1. dehydroxylated pyrophyllite (Al₂Si₄O₁₁) (P1̄, No. 2): r²SCAN+D4 calculated minimum direct energy gap 4.973 eV
2. C₄H₄Cl₂HgN₂O (P2₁/c, No. 14), pressurized to 4.5 GPa: r²SCAN+rVV10 calculated minimum direct energy gap 3.203 eV
3. GaKBr₆ (P1, No. 1), lattice fixed to that of RbGaBr₆: HSEsol calculated minimum direct energy gap 3.432 eV
4. Ga₂In₄Te₃Se₃ (P3m1, No. 156), pressurized to 8 GPa: MN12-SX calculated minimum direct energy gap 1.129 eV